DFT results

tetragonal Ti₄PdCu intermetallic (#97) / PET-OMat-S (machine-learned potential) / energy of formation: -0.15 eV/atom
tetragonal ordered In₀.₂Sc₀.₈N (#87) / DFT (PBEsol) / volume: 11.5 Å³/atom